First-principles data

| Crystal | Space group | Theory | Volume [Å³/atom] |
|---|---|---|---|
| Ta2PtPd4 | C2/m, #12 | DFT (r2SCAN) | 15 |
| Zn4Sn4PNAs6 | P1, #1 | DFT-PBEsol | 23 |